First-principles data

Measurements on Sr3Fe2O6 (I4/mmm) find a linear thermal expansion coefficient of 20 10⁻⁶/K (Ruddlesden-Popper, 298 to 1173 K, oxygen-excess). Ruddlesden-Popper Sr3Fe2O6 [I4/mmm] was studied in r2SCAN+U, quasi-harmonic to first order, where its linear thermal expansion coefficient αc at 300 K calculated with r²SCAN+U equals 13.6 ppm/°C.